Calculated properties

Compound; Space group; Case; Functional; Remark; Result; lab value
the gas-phase reaction GaH2(vinyl) → GaH + C2H4; -; -; r²SCAN-D4//PBE0-D3(BJ); not checked against measurements; reaction enthalpy at 298 K 75.2 kJ/mol; -
β-ZrF4(100) decorated with a single ZrF4 unit; -; reaction Zr(OCH3)* + 3 F* → ZrF3(OCH3)(g) at the added Zr atom (originally bonded to 6 F), 1.54 nm² supercell; ωB97M-V//r²SCAN+rVV10; "not checked against measurements; a state may be metastable"; desorption energy of the etch product 2.37 eV; -
Mo(C6H6)2 on clean monoclinic WO3(001); -; molecularly adsorbed at 0.92 per nm²; rev-vdW-DF2//r²SCAN+rVV10; "not checked against measurements; the gap nearly closes, so it's sensitive to the cell and method"; adsorption energy (negative if bound) -1.71 eV; -
Ru; P63/mmc; Y on Ru's site at the top of the slip by 1/3[-12-10] on (10-10); RPBE on r²SCAN geometries; "not checked against measurements; the reference site may not be converged"; segregation energy (on the site nearest the fault plane, negative if bound) -1.304 eV; -
2H-tungsten(IV) sulfide; P6_3/mmc; Er at the W position; r²SCAN+rVV10 with HSE06 band edges; "a charge may not be stable; an unsure finite-size correction; this method missed its lab check; 4f levels left out"; "transition level above valence band (-2/-3) 1.53 eV; transition level below conduction band (-2/-3) 0.05 eV"; -
Si (elemental silicon); -; interstitial Cr; DD-RSH-CAM; "a lower state may be missing; a less sure level; may be too deep; less sure for a partly filled d or f shell; this method missed its lab check"; "transition level above valence band (+1/0) 0.98 eV; transition level below conduction band (+1/0) 0.10 eV"; Si (Fd-3m): defect level above the valence band = 0.95 eV (for Cr, donor (0/+), interstitial), defect level below the conduction band = 0.22 eV (for Cr, donor, 0/+, interstitial)
dual cation-doped m-ZrO2 (P21/c) with Gd on 6.25% and Ga on 6.25% of cation sites and charge-compensating vacancies on 3.12% of O sites; -; zero external stress, random alloy modelled by one Zr28Gd2Ga2O62 SQS; HSE06 on r²SCAN+rVV10 geometries; "not checked against measurements; 4f levels left out"; calculated band gap (counting any defect levels) 5.34 eV; -
CoSi2 (cobalt disilicide); Fm-3m; O atoms randomly occupying interstitial sites, 12.1 defects per 100 lattice sites, static lattice, directionally averaged; LDA + Kubo-Greenwood on PBEsol geometries; not checked against measurements; "residual resistivity 185 μΩ cm; residual resistivity per defect concentration 15 μΩ cm per % of sites"; -
metal-insulator-metal structure with Pt(111) electrodes and an amorphous HfO2 dielectric; -; "O atom (bonded to 3 Hf at 2.04 to 2.16 Å; 4.8 Å into the amorphous HfO2 from the electrode's outer plane) in a stack"; r²SCAN ΔSCF; "atoms' shifts narrowly missed their lab check; one small model of the interface; the stack has a lower, rebuilt form; the shift's zero is unsure by a few tenths of an eV"; core-level O 1s binding-energy shift (relative to the mean line 3 to 5.5 Å from the metal in the amorphous HfO2) 0.28 eV; -
graphite(0001); -; one impact of a neutral 14 eV Ar atom, incident at 60° from the normal, on a line that passes 1.38 Å from C at the top and 1.31 Å from C at the top, slab at 0 K, depths below the host's highest atom, negative above it; r²SCAN molecular dynamics; one trajectory, not a mean; "distance from the projectile to its nearest atom (at 1.3 fs) 3.49 Å; distance from the projectile to its nearest atom (at 9.2 fs) 3.20 Å; distance from the projectile to its nearest atom (at 17.1 fs) 2.83 Å; distance from the projectile to its nearest atom (at 25.1 fs) 2.48 Å; distance from the projectile to its nearest atom (at 33.4 fs) 2.35 Å; distance from the projectile to its nearest atom (at 42.1 fs) 2.18 Å"; -
alpha-phase Al2O3 with a clean exposed (0001) plane; -; ordered monolayer of the carboxylic acid C5H10O2 (R-COOH → RCOO* + H*, R = butyl, H* on a surface anion), coverage 5.11 molecules nm⁻², 1 per surface cell; rev-vdW-DF2; -; "number of gauche bonds in the tails 0 per cell; mean number of bonds to the surface 1 per molecule; bond length from the molecule's O to the surface's Al 1.78 Å"; -
short-circuited NiSi2(001)/HfO2(001)/NiSi2(001) capacitor with a ferroelectric Pca2_1 film and Ni-terminated electrodes; -; 8-cation-layer film, CaF2-type NiSi2 electrodes strained to the film's lattice, monodomain, sharp interfaces, polarization referenced to the cubic fluorite phase; self-consistent HSE06 on r²SCAN+rVV10 geometries; "not checked against measurements; the electrode is strained by up to 6.7%; a hybrid is unreliable in the metal"; out-of-plane electric field in the film (negative if it opposes the polarization) -0.7 MV/cm; -
amorphous In-Ga-Zn oxide (In:Ga:Zn = 1:2:1); -; hydroxyl's O at an O vacancy holding two H (charge +2); LAK ΔSCF on r²SCAN geometries; "a learned potential made the glass; some sites include a lasting rearrangement of the glass"; scatter (1σ) of the core-level O 1s binding-energy shift (over 4 sites) 0.53 eV; -
the Σ17 (410)[001] symmetric tilt grain boundary in fcc Rh; -; -; r2SCAN; this method missed its lab check; "grain boundary energy 1.667 J/m²; excess volume per area 0.33 Å"; -
SnO2 (tetragonal, P42/mnm) with 3.12% Ta occupancy of the Sn site (8.6×10²⁰ cm⁻³); -; neutral dopants on a regular lattice, r2SCAN cell of the dopant-free crystal; r2SCAN; not checked against measurements; "mean linear lattice strain if the cell were freed 0.160 %; lattice strain along c if the cell were freed 0.154 %; lattice strain perpendicular to c if the cell were freed 0.163 %; linear lattice strain per dopant density 1.86 Å³; calculated change in the band gap from the dopants' lattice strain alone -0.055 eV"; -
formation of neutral [FeCl(OH)(H2O)4] and H⁺ from the [FeCl(H2O)5]⁺ cation in water; -; -; PBE0-D3(BJ)/SMD//B3LYP-D4 with no outer waters and a literature proton hydration energy; "the same calculation in ωB97M-V/SMD missed its lab check; the method's mean absolute error on like measurements is 4.1 log units"; pKa at 25 °C 11.7; -